GdAlH6 (R-3m, no. 166) | r²SCAN | shear modulus (VRH average) 56.39 GPa | Hill-averaged Young's modulus 135.6 GPa | elastic stiffness coefficient c11 148.0 GPa | elastic stiffness coefficient c12 31.45 GPa | elastic stiffness coefficient c13 20.18 GPa | elastic stiffness coefficient c33 259.4 GPa
IrFeZn6 (Pmm2, no. 25) | r²SCAN (remark: not the ground state) | average volume per atom 13.5 A^3/atom